Computed values

bare Mo(110) surface, surface Mo atom (bonded to H and 10 Mo, and to C and Ga of the adsorbate; 0.2 Å above the adsorbate-free surface's top heavy atom) beside reacted GaEt3 (split into C4H10Ga (on Mo) and C2H5 (on Mo)), coverage = 0.89/nm2 | r²SCAN+rVV10 (remark: other products may be lower) | d(Mo–H) 2.04 Å | shortest Mo-Mo bond distance 2.75 Å | longest Mo–Mo bond 3.25 Å | surface–adsorbate Mo–C bond length 2.34 Å | surface–adsorbate Mo–Ga bond length 2.74 Å